Computed values

D022 VAl<sub>3</sub>, Ga dopant on an Al site (site 1 of 2), substitution level 1/27; HSE06; ΔE<sub>sub</sub>: 0.12 eV
cubic MnAl in Pm-3m, Ni dopant on a Mn site, substitution level 1/16; HSE06; DOS within ~0.4 eV of E<sub>F</sub>: 0.283 states/eV per atom; spin polarization near E<sub>F</sub>: -40.46 %; total magnetization of the cell: 54.73 μB; maximum atom-resolved spin moment: 3.974 μB